We ran r2SCAN+rVV10 on a Cl atom (bonded to Mo, and to 2 Cu of the surface) of intact adsorbed MoO2Cl2 on uncovered (100) face of copper (coverage = 0.99/nm2) (remark: at best metastable, as a reacted form is lower) and found that its bond length Cl-Mo is 2.64 Å, its shortest bond length Cl-Cu (to the surface) is 2.33 Å, its longest bond length Cl-Cu (to the surface) is 2.48 Å and its height above the adsorbate-free surface's top heavy atom is 2.1 Å.